With PBEsol+DMFT, we obtain for YCo₂P₂ in I4/mmm, No. 139 a largest paramagnetic-state d-shell local moment at long times of 0.335 μB, an instantaneous d-shell moment (maximum over sites) of 1.374 μB and a quasiparticle mass renormalization of 1.603.
With DFT-PBEsol, we obtain for Cd₅HgO₆ in C2/m, No. 12 ((001)-plane biaxial strain: +1.6%, cell clamped out of plane) a mean density of states in a window of roughly ±0.4 eV centred on E_F of 0.309 states/eV per atom, an E_strained − E_unstrained of 6.038 meV per atom and a mean biaxial stress (tension positive) of 4.655 GPa.
Calculations on Pb₂Zr₃O₈ in C2/m, No. 12 (in the unit cell of Ca₂Zr₃O₈) with DFT-HSE06 yield a theoretical E_gap of 4.06 eV.
Calculations on CaAt₂ (calcium astatide) in P3̄m1, No. 164 (+2% equibiaxial strain in (0001)) with LDA (VWN) yield a theoretical E_gap of 2.62 eV.
With HSEsol, we obtain for Co₂Ag₃Al₃ in P4/mmm, No. 123 (at 10 GPa) a net spin moment of 0.32 μ_B/atom.
With r²SCAN+D3(BJ), we obtain for NaLiZnTe2 in P3m1 a theoretical E_g (direct) of 1.387 eV.
Calculations on Mg₃RuAu₂ in P4/mmm, No. 123 with DFT-HSE06 (remark: doubtful: it includes the strain energy of another functional's geometry) yield an enthalpy of formation of -0.37 eV per atom.
Calculations on PtPd₄Cu₃ in Pmmm, No. 47 with EAM (force field) yield a compression modulus of 165 GPa.
With DFT-r2SCAN, we obtain for Pb₃SnTi₂O₉ in P4/mmm, No. 123 (at 1.5 GPa) a volume per atom of 12.6 Å³ per atom.
Calculations on Mg5Lu in P4/mmm with optPBE-vdW yield an enthalpy of formation of -0.01 eV per atom.
Calculations on Cs3K2AuAs2 in R-3m with DFT-r2SCAN (remark: doubtful) yield a m_h* (harmonic average over directions) of 1.080 m₀.
Calculations on RbCaSbI₆ in P312, No. 149 with LDA (VWN) yield a theoretical E_g (direct) of 2.581 eV.